bare Si0.5Ge0.5(100), with buckled dimers (p(2×2)), one impact of a neutral 35 eV Ar atom, incident along the normal, aimed at a point 0.1 Å from the highest Si atom, on a line that passes 0.10 Å from Si 0.9 Å below the top and 1.97 Å from Ge 3.1 Å below the top, slab at 0 K, depths below the host's highest atom, negative above it
functional: r²SCAN molecular dynamics
remark: one trajectory, not a mean
kinetic energy of the target slab 38.6 fs into the simulation: 22.47 eV
kinetic energy of the target slab 62.6 fs into the simulation: 22.12 eV
kinetic energy of the target slab 111.4 fs into the simulation: 11.25 eV
kinetic energy of the target slab 156.4 fs into the simulation: 6.95 eV
kinetic energy of the target slab 204.4 fs into the simulation: 8.03 eV
kinetic energy of the target slab 246.4 fs into the simulation: 7.89 eV

monoclinic HfO2(-111) after fluorination to a coverage of 18.3 F/nm², one impact of a neutral 25 eV Ar atom, incident 30° off normal, on a line 1.02 Å from F 1.2 Å above the top and 1.97 Å from F 1.0 Å above the top, slab at 0 K, depth measured down from the highest host atom, negative above it
functional: r²SCAN molecular dynamics
remark: the total energy wasn't well conserved; one trajectory, not a mean
kinetic energy of the target slab 33.1 fs into the simulation: 7.72 eV
kinetic energy of the target slab 43.4 fs into the simulation: 8.61 eV
kinetic energy of the target slab 79.5 fs into the simulation: 12.55 eV
kinetic energy of the target slab 95.4 fs into the simulation: 9.60 eV
kinetic energy of the target slab 112 fs into the simulation: 6.41 eV
kinetic energy of the target slab 145.5 fs into the simulation: 7.87 eV